First-principles data

Task: estimate the DFT-HSE06 result for interstitial N neighboring substitutional Zr on the Hf site in m-HfO2 (charge 0, spin 1/2, about C1 symmetry, nucleus: O with 1 N at 1.38 Å, 2 Hf at 2.16 to 2.22 Å and 1 Zr at 2.32 Å, 1.38 Å from the atom with the most spin) (remark: this charge is never the stable one).
Answer: isotropic ¹⁷O hyperfine constant A_iso -21.0 MHz, ¹⁷O anisotropic hfi parameter (A∥ − a)/2 -36.9 MHz, CQ(¹⁷O) -9.62 MHz, quadrupolar asymmetry parameter ηQ 0.29, ∫(ρ↑ − ρ↓) dV over the atom's Voronoi cell 0.195 electrons and local s-channel spin population (PAW-sphere projection) 0.003 electrons

Q: What does r2SCAN on HSE06 geometries give for substitutional La on the Al site neighboring substitutional Ga on the Al site in α-Al2O3 in R-3c (charge +2, spin 1, about C1 symmetry, nucleus: O with 3 Al at 1.87 to 1.99 Å, with the most spin) (remark: in a test radical the isotropic part was over 25% off the all-electron value)?
A: The isotropic ¹⁷O hyperfine constant A_iso is -38.8 MHz and the ¹⁷O anisotropic hfi parameter (A∥ − a)/2 is -44.0 MHz.